{"compound": "manganese telluride", "system": "(110)-oriented film, approximately 10 Å thick, with Zn on the outermost Mn sites", "method": "PBEsol", "vacuum work function [eV]": 4.32}
{"compound": "MgZnSe2", "space_group": "P63mc, #186", "system": "(10-10) slab, t_film = 7.1 Å", "method": "HSE06", "E_vac − E_CBM [eV]": 3.87}
{"compound": "In2AlPAs2", "space_group": "Cm, #8", "method": "PET-MAD-S 1.6+D3(BJ) (machine-learned potential)", "lowest zone-center optical phonon frequency (negative if imaginary) [cm⁻¹]": 63.18}
{"compound": "HfTiSi2", "space_group": "P21/m, #11", "method": "LDA", "density of electronic states g(E) within roughly 0.2 eV on either side of the Fermi level [states/eV per atom]": 0.274}
{"compound": "CoCrS2Br2", "system": "two-dimensional crystal", "method": "PBEsol", "density of electronic states g(E) within roughly 0.4 eV on either side of the Fermi level [states/eV per atom]": 0.301, "degree of spin polarisation around E_F [%]": 12.89, "largest local spin magnetic moment μ_spin [μ_B]": 2.508}
{"compound": "Ni3Au2Cd3", "space_group": "Pmmm, #47", "method": "r²SCAN+rVV10", "density of electronic states g(E) within roughly 0.4 eV on either side of the Fermi level [states/eV per atom]": 0.563}
{"compound": "rocksalt titanium nitride", "system": "(110) slab, t_film = 4.5 Å", "method": "PBE", "avg. NN distance r_NN [Å]": 2.060, "geometric slab thickness excluding atomic radii [Å]": 2.953, "shortest interatomic distance d_min [Å]": 2.013}
{"compound": "aluminum monoselenide", "space_group": "C2/m, #12", "system": "two-dimensional crystal, 1-layer-thick film", "method": "LDA", "harmonic mean of the directional hole effective masses [mₑ]": 0.768}
{"compound": "BiSb3Te4Se2", "system": "sheet", "method": "PBEsol+D3(BJ)", "remark": "doubtful: it includes the strain energy of another functional's geometry", "ΔE_mix vs. isostructural 2D BiSb3Te6 and 2D BiSb3Se6 [meV per atom]": 4.481}
{"compound": "TaMo2", "space_group": "Fmmm, #69", "system": "(100) slab, t_film = 6.3 Å", "method": "r²SCAN", "vacuum work function [eV]": 3.83}
{"compound": "MgHgSeTe", "space_group": "R3m", "system": "(11-20) surface, 8.9 Å film", "method": "r²SCAN", "surface formation energy [J/m2]": 0.26}
{"compound": "SrCo2As2", "space_group": "I4/mmm, #139", "method": "r²SCAN", "density of electronic states g(E) within roughly 0.2 eV on either side of the Fermi level [states/eV per atom]": 0.932}
{"compound": "tin dioxide", "space_group": "P3221, #154", "method": "HSE06@PBE", "calculated electronic band gap [eV]": 3.40, "experiment": "SnO2 (tetragonal): band gap = 3.6 eV (bulk value)"}
{"compound": "Cs4Bi3Cl3", "space_group": "Cm, #8", "method": "SCAN", "remark": "doubtful: it includes the strain energy of another functional's geometry", "ΔE_f [eV atom⁻¹]": -1.17}
{"compound": "alpha-magnesium hydride", "system": "(100) slab, t_film = 20.1 Å", "method": "PBEsol", "geometric slab thickness excluding atomic radii [Å]": 19.90, "shortest interatomic distance d_min [Å]": 1.882}
{"compound": "Sn2SeTe", "space_group": "R-3m, #166", "system": "Bi dopant on a Se site (Bi_Se), substituted fraction x = 1/7", "method": "LAK", "calculated HOMO-LUMO gap [eV]": 0.000}